r2SCAN with HSE06 band edges predicts that Ag_i in HZO (Cmmm, No. 65) (remark: a further charge may be stable; a lower state may be missing; the carriers may be the host's own) has a highest stable charge of 3 e and a lowest stable charge of -1 e. HSE gives Na_Al in magnesium aluminate spinel (Fd-3m, No. 227) (remark: a further charge may be stable) a highest stable charge of 1 e and a lowest stable charge of -2 e. HSE gives Be on Hf's site in 1T-HfS2 (P-3m1) (remark: a further charge may be stable) a highest stable charge of 0.00 e and a lowest stable charge of -2 e. DD-RSH-CAM gives Ca on Ga's site in GaAl3P4 (P-43m) (an ordered alloy) (remark: a lower state may be missing; a charge may not be stable; a further charge may be stable; this method missed its lab check) a highest stable charge of 1 e. DD-RSH-CAM gives Br_Sb in AlGaSb2 (P-4m2, No. 115) (atomically ordered alloy) (remark: a further charge may be stable) a highest stable charge of 2 e and a lowest stable charge of 0.00 e. HSE gives Pb on Al's site in InAl3As4 (P-43m) (an ordered alloy) (remark: this method missed its lab check) a highest stable charge of 1 e and a lowest stable charge of -1 e. DD-RSH-CAM gives Nb_Ga in AlGa3P4 (P-43m, No. 215) (atomically ordered alloy) (remark: a charge may not be stable) a highest stable charge of 2 e and a lowest stable charge of -1 e. HSE gives Co_In in Al3InP4 (P-43m, No. 215) (atomically ordered alloy) (remark: a charge may not be stable; this method missed its lab check) a highest stable charge of 1 e.